Calculated properties

tetragonal ZrSiSe<sub>4</sub> (P-4m2), under an applied pressure of 2 GPa; DFT (PBEsol); change in volume: -2.681 %
tetragonal intermetallic Rh<sub>2</sub>NiAgAl<sub>12</sub> (I4/mmm), under an applied pressure of 6 GPa; DFT (PBEsol); change in volume: -4.656 %
Si3P4 (P63/m), at 0.5 GPa; DFT (PBE); change in volume: -0.648 %
tetragonal NaMgAs (sodium magnesium arsenide) (P4/nmm), under an applied pressure of 2 GPa; DFT (PBEsol); change in volume: -4.939 %
LiVSe2 (R-3m), at 2 GPa; DFT (PBEsol); change in volume: -3.267 %
Ti2MoN3 (P-3m1), at 4.5 GPa; DFT (PBEsol); change in volume: -1.345 %
InPbTe (R-3m), at 4.5 GPa; rev-vdW-DF2; change in volume: -12.49 %
Ge2SSe (R-3m), at 2 GPa; DFT (PBE); change in volume: -2.986 %
tetragonal HfZr<sub>2</sub>O<sub>6</sub> (hafnium zirconium oxide) (I4/mmm), under an applied pressure of 3 GPa; DFT (PBEsol); change in volume: -1.114 %
rhombohedral TiWN<sub>2</sub> (titanium tungsten nitride) (R-3m), under an applied pressure of 4.5 GPa; DFT (PBE); change in volume: -1.367 %
hexagonal ordered GaTe<sub>0.5</sub>Se<sub>0.5</sub> (P-6m2), under an applied pressure of 4 GPa; PBE+D3(BJ); change in volume: -9.404 %
tetragonal intermetallic RuSn<sub>2</sub> (I4/mcm), under an applied pressure of 5 GPa; r2SCAN meta-GGA; change in volume: -3.388 %